Task: estimate the hybrid DFT (HSE06) result for an In atom (bonded to 5 O at 2.06 to 2.19 Å; 2.3 Å from the defect's centre; 2.1 Å into the amorphous InGaZn4O7 from the interface) at an O vacancy (charge 0; 1.4 Å into the amorphous InGaZn4O7 from the interface) in a stack of a-Al₂O₃/a-InGaZn₄O₇ stack (remark: one small model of the interface).
Answer: q_IAO(In) in the ground state 1.03 e